DFT results

* (2×1)-reconstructed Si(001) with all other surface sites left bare, band of the Ge-H stretch of GeH bonded to Ge and two Si (one mode per cell) at the reacting site before the step Cl* + H* → HCl(g) (at the two atoms of one dimer (Ge-Cl and Ge-H)), 2.4 nm² per periodic cell: rev-vdW-DF2 mean internuclear distance r of the bonds taking part in the stretch 1.549 Å
* (0001) face of beta-Si3N4 carrying 6.0 NH2 sites and 6.0 NH sites per nm², band of the antisymmetric N-H stretch of weakly hydrogen-bonded NH2 bonded to Si (7 modes per cell) at the reacting site before the step N-H* + MoCl5 → N-MoCl4* + HCl, 1.5 nm² per periodic cell: r2SCAN+rVV10 mean internuclear distance r of the bonds taking part in the stretch 1.011 Å, Cartesian force constant of the bonded pair projected onto the bond axis 41.8 eV/Å², H-bond contact distance between H and N 2.24 Å
* amorphous SiO2 with 4.1 OH/nm², band of the O-H stretch of OH bonded to Si (2 modes per cell) at the reacting site before the step O-H* + SiMe3Cl → O-SiMe2Cl* + CH4, 1.5 nm² per periodic cell: r2SCAN+rVV10 (remark: one small patch, and a learned potential made the glass) mean internuclear distance r of the bonds taking part in the stretch 0.959 Å, Cartesian force constant of the bonded pair projected onto the bond axis 50.8 eV/Å²
* adsorbate-free Ge(001)-(2x1), band of the Si-Si stretch of SiH3 bonded to Si (one mode per cell) at the reacting site after the step Si2H6(g) → Si2H5* + H* (at neighbouring atoms of two dimers in one row (bare Ge and bare Ge)), 2.6 nm² per periodic cell: GGA-PBEsol (remark: the product may have lower forms) mean internuclear distance r of the bonds taking part in the stretch 2.342 Å
* aminated monoclinic HfO2(001), with 3.8 bridging NH2 and 3.8 bridging OH per nm², band of the antisymmetric Hf-O stretch of OH bonded to two Hf (mixed with the skeletal bend at Hf bonded to N and six O; 4 modes per cell), 1.1 nm² per periodic cell: rev-vdW-DF2 mean internuclear distance r of the bonds taking part in the stretch 2.150 Å
* hydroxyl-covered (0001) face of alpha-Al2O3 with 15.3 bridged OH groups/nm², band of the Hf-O stretch of O bonded to two Al and Hf (mixed with the skeletal bend at Al bonded to six O; Al-O stretch of O bonded to two Al and Hf; one mode per cell) at the reacting site before the step O-HfCl3* + H2O → O-HfCl2(OH)* + HCl (earlier: HfCl4 binds at O-H and loses Cl as HCl), 1.4 nm² per periodic cell: rev-vdW-DF2 mean internuclear distance r of the bonds taking part in the stretch 1.990 Å
* AlN(0001) with three OH and one H2O per four surface Al atoms (one adsorbate on each), band of the O-H stretch of hydrogen-bonded OH2 bonded to Al (the 2nd highest in wavenumber of 6 such; one mode per cell), 1.0 nm² per periodic cell: GGA-PBEsol (remark: the slab has an unscreened polarization field) mean internuclear distance r of the bonds taking part in the stretch 1.027 Å
* clean Si0.5Ge0.5(001)-2×1, band of the symmetric Si-H stretch of SiH3 bonded to Si (one mode per cell) at the reacting site after the step SiH4(g) → SiH3* + H* (at the two atoms of one dimer (bare Si and bare Si)), 2.5 nm² cell: rev-vdW-DF2 (remark: the product may have lower forms) mean internuclear distance r of the bonds taking part in the stretch 1.499 Å